DFT results

With PBEsol, we obtain for MgCd3SeTe3 (Cm) a harmonic mean of the directional hole effective masses of 0.239 m0, a Hill shear modulus of 13.18 GPa, a Young's modulus (Voigt–Reuss–Hill average) of 35.77 GPa, a Poisson's ratio (Voigt–Reuss–Hill average) of 0.357 and a longitudinal sound velocity v_l (polycrystalline) of 3.346 km/s.
With PBEsol, we obtain for Ge3SnSeTe3 (R3m) (remark: doubtful) a harmonic mean of the directional hole effective masses of 0.082 m0.
With rev-vdW-DF2, we obtain for monoclinic AuNCO (Pm) (remark: doubtful) a harmonic mean of the directional hole effective masses of 2.274 m0.
Calculations on rhombohedral ZnGa2SnO6 (R3) (uniaxial ε_[11-20] = +3%, ε_⊥ = 0) with PBEsol (remark: doubtful) yield a harmonic mean of the directional hole effective masses of 1.927 m0.
Calculations on 21R-SiC (R3m) (+6.75% shear strain between [1-100] and [11-20]) with r2SCAN yield a harmonic mean of the directional hole effective masses of 0.603 m0, an energy relative to the unstrained structure of 30.44 meV atom⁻¹ and a shear stress σ_s of 13.97 GPa. Measurements on unstrained SiC (α, hexagonal, P63mc) find a hole mass of 1 m_e.
Calculations on orthorhombic Na2Rb2TeSe (Imma) with r2SCAN (remark: doubtful) yield a harmonic mean of the directional hole effective masses of 2.179 m0.
With r2SCAN, we obtain for trigonal SrTa2O6 (P-31m) ((10-10) biaxial strain, ε = +2.4%) (remark: doubtful) a harmonic mean of the directional hole effective masses of 4.579 m0.
Calculations on tetragonal Ca2OS (I-42d) with PBEsol yield a harmonic mean of the directional hole effective masses of 2.575 m0.